Compound; Symmetry; Theory; Remark; Highest zone-center phonon frequency [cm⁻¹]
rhombohedral Ga4AlPAs4; R3m, No. 160; MACE-MPA-0 (machine-learned potential); without LO-TO splitting; 404
Hg2GeSiBi4; I-4; r2SCAN; without LO-TO splitting; 277